InGa3S6 in R3; PET-OMat-S (machine-learned potential); volume 20 Å³ per atom